Simulation summary

harmonic transition-state theory on RPBE//rev-vdW-DF2 predicts that the reaction CH2C(C)C(CH3)CO* + O* → CHC(C)C(CH3)CO* + OH* on Ru(10-15) (remark: the barrier may be far too high, as the path may not begin at the reactant's lowest pose) has a lg(k_f/s⁻¹) at 200 °C, site-normalised, unit coverages of -10.5, a lg(k_f/s⁻¹) at 300 °C, site-normalised, unit coverages of -6.3, a lg(k_f/s⁻¹) at 400 °C, site-normalised, unit coverages of -3.3 and a lg(k_rev/s⁻¹) at 300 °C, site-normalised, unit coverages of -5.6.